Computed values

Calculations on HfZr (space group Pmma) with r2SCAN meta-GGA yield a Hf 5d contribution to N(E_F) in states per eV per Hf atom of 0.57 and a Zr 4d contribution to N(E_F) in states per eV per Zr atom of 0.60. Calculations on cubic ZrAuZn₂ (space group F-43m) with r2SCAN meta-GGA yield a Zr 4d contribution to N(E_F) in states per eV per Zr atom of 0.72, an Au 5d contribution to N(E_F) in states per eV per Au atom of 0.10 and a Zn 3d contribution to N(E_F) in states per eV per Zn atom of 0.007. Calculations on tetragonal BaHg₃Sb (space group I4mm) with r2SCAN+rVV10 yield a Ba 5d contribution to N(E_F) in states per eV per Ba atom of 0.20, a Hg 5d contribution to N(E_F) in states per eV per Hg atom of 0.006, a Sb 5s contribution to N(E_F) in states per eV per Sb atom of 0.018 and a Sb 5p contribution to N(E_F) in states per eV per Sb atom of 0.15. With r2SCAN meta-GGA, we obtain for orthorhombic MgNi₁₂B₅ (space group Immm) a Ni 3d contribution to N(E_F) in states per eV per Ni atom of 0.50 and a B 2p contribution to N(E_F) in states per eV per B atom of 0.19. Calculations on cubic NdMg₂Ag (space group Fm-3m) with r2SCAN meta-GGA yield a Nd 5d contribution to N(E_F) in states per eV per Nd atom of 0.98 and an Ag 4d contribution to N(E_F) in states per eV per Ag atom of 0.060. With r2SCAN meta-GGA, we obtain for tetragonal SrNiIn₆ (space group P4/mmm) a Sr 4d contribution to N(E_F) in states per eV per Sr atom of 0.29, a Ni 3d contribution to N(E_F) in states per eV per Ni atom of 0.33, an In 5s contribution to N(E_F) in states per eV per In atom of 0.054 and an In 5p contribution to N(E_F) in states per eV per In atom of 0.27. With r2SCAN meta-GGA, we obtain for orthorhombic LaPdPt (space group Imma) a La 5d contribution to N(E_F) in states per eV per La atom of 0.45, a La 4f contribution to N(E_F) in states per eV per La atom of 0.071, a Pd 4d contribution to N(E_F) in states per eV per Pd atom of 0.17 and a Pt 5d contribution to N(E_F) in states per eV per Pt atom of 0.18. Calculations on orthorhombic BaPtZn₄ (space group Pmma) with r2SCAN meta-GGA yield a Ba 5d contribution to N(E_F) in states per eV per Ba atom of 0.85, a Pt 5d contribution to N(E_F) in states per eV per Pt atom of 0.20 and a Zn 3d contribution to N(E_F) in states per eV per Zn atom of 0.008. With r2SCAN meta-GGA, we obtain for rhombohedral CeB₂C (space group R-3m) a Ce 5d contribution to N(E_F) in states per eV per Ce atom of 0.23, a Ce 4f contribution to N(E_F) in states per eV per Ce atom of 1.64, a B 2p contribution to N(E_F) in states per eV per B atom of 0.076 and a C 2p contribution to N(E_F) in states per eV per C atom of 0.088. With r2SCAN meta-GGA, we obtain for Ba3InGa4 (space group C2/m) a Ba 5d contribution to N(E_F) in states per eV per Ba atom of 0.50, an In 5s contribution to N(E_F) in states per eV per In atom of 0.068, an In 5p contribution to N(E_F) in states per eV per In atom of 0.62, a Ga 4s contribution to N(E_F) in states per eV per Ga atom of 0.036 and a Ga 4p contribution to N(E_F) in states per eV per Ga atom of 0.40. With r2SCAN meta-GGA, we obtain for monoclinic Li₂MnTiSe₄ (space group P2/m) a Mn 3d contribution to N(E_F) in states per eV per Mn atom of 0.18, a Ti 3d contribution to N(E_F) in states per eV per Ti atom of 0.40 and a Se 4p contribution to N(E_F) in states per eV per Se atom of 0.15. With r2SCAN meta-GGA, we obtain for tetragonal La₅Pt₃Cu₂Al₁₅ (space group I4mm) a La 5d contribution to N(E_F) in states per eV per La atom of 0.75, a La 4f contribution to N(E_F) in states per eV per La atom of 0.080, a Pt 5d contribution to N(E_F) in states per eV per Pt atom of 0.21, a Cu 3d contribution to N(E_F) in states per eV per Cu atom of 0.064 and an Al 3p contribution to N(E_F) in states per eV per Al atom of 0.30.